formula	case	method	remark	I_IR per cell (E ⊥ surface) [km/mol]
otherwise H-covered Si(110)	band of the Si-H stretch of SiH bonded to three Si (3 modes per cell) at the reacting site after the step SiHCl3(g) → SiHCl2* + Cl* (at two bonded surface atoms (bare Si and bare Si)), 1.3 nm² cell	r2SCAN+rVV10	not checked against measurements; this method's intensities are noisy on Si and Ge, and weak ones by twofold or more; the product may have lower forms	15